Calculated properties

K₂Rb₂CdP₂ [R3m] by PET-OMat-S (machine-learned potential) -> bulk modulus 15 GPa